DFT results

Crystal & Symmetry & System & Theory & Remark & Energy change on moving the guest from a bulk cubic site on its lower-energy side of the polar fault to the site nearest the fault plane (negative if bound) [eV] & Energy change on moving the guest from a bulk cubic site on its lower-energy side of the polar fault to the lowest-energy site near the fault (negative if bound) [eV] \\
\hline
silicon carbide & P6$_3$mc & As on Si's site at the stacking fault (4,1) on (0001), 4H stacking, Zhdanov indices ordered towards the Si face, total charge +1 e & PBEsol on rescaled r2SCAN geometries (VASP) & not checked against measurements; uncertain by about 0.005 eV from the potential step across the fault & 0.088 & -0.004 \\